Computed values

When the Al-Sc pair (Al(Zr)–Sc(Hf)) in ordered Hf0.5Zr0.5O2 in Pc, no. 7 (an ordered alloy) is calculated with DFT-r2SCAN (remark: the host may rearrange around Al_Zr–Sc_Hf(0); Al_Zr–Sc_Hf can rearrange into a lower defect), the binding energy Eb (> 0 is attractive) for Al(Zr) (q = 0) + Sc(Hf) (q = 0) -> (Al(Zr)-Sc(Hf)) (q = 0) is 0.74 eV.
When the (001) surface plane of AgFe(SO4)2 in C2/m, no. 12 (terminated by half a plane of Ag, with O beneath) is calculated with r²SCAN+U, the outward relaxation of surface Ag atoms relative to the slab center is -0.25 Å.